{"formula": "alpha-quartz silica", "case": "tin–nitrogen defect pair (Sn(Si)–N(O)), charge -1, atom: N with 1 Si at 1.64 Å and 1 Sn at 1.90 Å, part of the defect", "xc": "PBEsol ΔSCF on r2SCAN geometries", "remark": "such values missed their lab check", "core-level N 1s binding-energy shift (relative to N on O's site at charge -1) [eV]": 0.61}
{"formula": "Ru(0001) with a quarter monolayer of atomic oxygen adsorbed at hcp hollows in a (2×2) arrangement", "case": "N atom (in C4H12N2Si; bonded to 2 C and Si) of reacted SiH2(NMe2)2 (split into C4H12N2Si (on O and Ru) and 2 × H (on Ru)), θ = 0.99 nm⁻²", "xc": "RPBE ΔSCF on r2SCAN+rVV10 geometries", "remark": "not checked against measurements; other products may be lower", "core-level N 1s binding-energy shift (relative to N bonded to 2 C and Si in gaseous SiH2(NMe2)2, after adding the adsorbate-free surface's work function) [eV]": -0.82}
{"formula": "beta-silicon nitride", "sg": "P6₃/m, hexagonal", "case": "sulfur-on-nitrogen substitution, charge -3, on the N site with 3 Si at 1.73 to 1.74 Å, atom: N with 3 Si at 1.70 to 1.98 Å, 2.9 Å from the defect", "xc": "PBEsol ΔSCF on r2SCAN geometries", "remark": "such values missed their lab check", "core-level N 1s binding-energy shift (relative to the same site in the perfect crystal) [eV]": -2.43, "core-level N 1s binding-energy shift (relative to the mean over N's sites in the perfect crystal) [eV]": -2.33}
{"formula": "monoclinic HfO2", "sg": "P21/c", "case": "N on O's site next to a vacancy of O, charge +1, on the O site with 3 Hf at 2.04 to 2.14 Å and the O site with 4 Hf at 2.14 to 2.25 Å, atom: N with 4 Hf at 2.07 to 2.29 Å and 1 O at 2.64 Å, part of the defect", "xc": "HSE06 ΔSCF on r2SCAN geometries", "remark": "such values missed their lab check", "core-level N 1s binding-energy shift (relative to N on O's site at charge -1) [eV]": 0.97}
{"formula": "Si(100)-(2×1):F with F–Si–Si–F dimers", "case": "N atom (bonded to 2 C and Si, and to Si of the surface) of intact adsorbed SiMe3(NMe2), θ = 0.85 nm⁻²", "xc": "HSE06 ΔSCF on r2SCAN+rVV10 geometries", "remark": "not checked against measurements", "core-level N 1s binding-energy shift (relative to N bonded to 2 C and Si in gaseous SiMe3(NMe2)) [eV]": 2.52}